crystal  symmetry  system  functional  remark  result
gas-phase ion-pair formation e⁻ + Rh(CO)(PMe3) → Rh(PMe3)⁻ + CO⁺ + e⁻  -  -  B2GP-PLYP-D3(BJ)//ωB97X-D3(BJ)  not checked against measurements  thermodynamic energy threshold E_thr at 0 K 15.31 eV
BN  F-43m  As on B's site at the coherent twin boundary on (111), rotation twin, q = 0  r2SCAN  -  arsenic Bader net charge at the nearest site to the fault plane 1.58 e; distance between arsenic and its closest atom, for As on the site nearest the fault plane 1.823 Å; net atomic charge of As from Bader analysis, far from the fault 1.61 e; nearest-neighbor distance of As far from the fault 1.813 Å; ΔV_rel at a site remote from the fault plane 12.2 Å³
atomic Ru(ads) on the Ru/Si-terminated (211) plane of CsCl-type RuSi  -  ideal, unreconstructed surface  r2SCAN  this method missed its lab check on pure metals' adatoms; its lowest form is Ru on Si's site plus Si adatom; a lower path may exist; may include the magnetism of the slab's underside; uses lower magnetic states in which it wasn't relaxed; this ideal face wouldn't be stable in equilibrium  Em⊥, migration barrier perpendicular to the [01-1] direction 1.77 eV; activation energy Q for diffusion transverse to [01-1], formation plus migration, at exact stoichiometry and 300 °C 3.84 eV; diffusion barrier across [01-1] measured from the lowest-energy metastable state on the pathway 1.58 eV
Cl-covered pseudomorphic Si0.5Ge0.5(001)-2×1 with the in-plane lattice of Si, film strain −2.0%  -  reaction SiCl2(g) + Cl* → SiCl3* (insertion in a surface bond) at a surface Si atom, lateral cell area of 2.36 nm²  transition-state theory on HSE06-D3(BJ)//r2SCAN+rVV10  not checked against measurements; one random arrangement of the alloy  log10 of the surface reaction rate constant in s⁻¹, starting from the adsorbed state, at 800 °C 10.0; log10 of the surface reaction rate constant in s⁻¹, starting from the adsorbed state, at 1000 °C 10.2
methylated amorphous SiO2 with 2.8 × 10¹⁴ Si-CH3/cm² and 1.4 × 10¹⁴ OH/cm² (SiOCH model)  -  reaction O-H* + SiMe3(OMe) → O-SiMe3* + MeOH (SiMe3(OMe) = methoxytrimethylsilane), slab cell with a surface area of 1.45 nm²  rev-vdW-DF2//r2SCAN+rVV10  r2SCAN+rVV10 missed its lab check on barriers; one patch of a glass that a learned potential made; the slab may have a lower form  activation energy from the adsorbed state 1.36 eV; ETS relative to the separated reactants 0.52 eV
gaseous CoCp(PH3)  -  name: (cyclopentadienyl)(phosphine)cobalt  ωB97M-V without VV10//ωB97X-D3(BJ)  -  total dipole moment 2.90 D
aqueous reaction H2O2 + H10OSi5 (SMILES O[SiH]1[SiH2][SiH2][SiH2][SiH2]1) → H2O + H10O2Si5 (SMILES O[SiH]1O[SiH2][SiH2][SiH2][SiH2]1)  -  1 molar in pure water, molecules treated as undissociated, explicit solvent omitted  ωB97M-V/C-PCM//B3LYP-D4  checked against only a few measurements  ΔG at 25 °C -526.8 kJ mol⁻¹
amorphous InGaZnO4 quenched at 270 K/ps  -  Ga atom (bonded to 4 O; 3.67 Å from the defect) at an O vacancy holding two H (charge +2; as one H on metal and a hydroxyl; the missing O was bonded to 2 In and 2 Zn; nearest metals Zn at 1.7 Å, Zn at 1.9 Å, In at 2.9 Å, In at 3.4 Å and Ga at 3.5 Å)  HSE06 on r2SCAN geometries  such values missed their lab check; a learned potential made the glass; includes a lasting rearrangement of the glass  ⁷¹Ga quadrupolar coupling constant C_Q -19.4 MHz
the reaction CH2CHC(O)CCHC* + O* → CHCHC(O)CCHC* + OH* on Mo(110)  -  -  RPBE//rev-vdW-DF2  -  barrier height from the separately adsorbed reactants 1.53 eV
missing O atom near the interface of an Al2O3 film on GaN(0001)  -  2.7 Å into the amorphous Al2O3 from interface 1, the Ga face, (0001), of GaN against Al2O3, total charge 0, reaction: the O vacancy + H2 → 2 H on its cations  HISS + transition-state theory with a kT/h prefactor  one path at one site in one model; the reactants have a lower arrangement; not checked against measurements  lg(kf/s⁻¹), ZPE-corrected, at 125 °C 9.7; lg(kf/s⁻¹), ZPE-corrected, at 400 °C 11.3
Al3Sc  Pm-3m  free-standing 0.72 nm thick (110) film, 5 atomic layers, both faces Al-terminated, with 4.2 H atoms/nm² adsorbed in an ordered layer on the top face, 300 K, current along [001]  r2SCAN  not checked against measurements  ballistic conductance normalised to width 6.23 G₀/nm; ballistic conductance per unit area 0.668 ×10¹⁵ S/m²; area-normalized ballistic conductance relative to bulk 1.15; σ/σ_bulk (same constant τ) 0.785; ballistic conductance normalised by that of the bare film for the same transport direction 0.845
freestanding Hf0.5Zr0.5O2 membrane with (100) faces and 7 cation layers, derived from the monoclinic P21/c polymorph  -  bare, with alternating planes of hafnium and zirconium  HSE06 on r2SCAN+rVV10 geometries  not checked against measurements; the k-mesh can miss a band edge  IE (higher-E_vac face) 8.20 eV; IE (lower-E_vac face) 7.95 eV; electron affinity (E_vac − EC), higher-E_vac face 3.16 eV; lower-vacuum-level-side electron affinity 2.91 eV; computed Eg (counting any surface states) 5.04 eV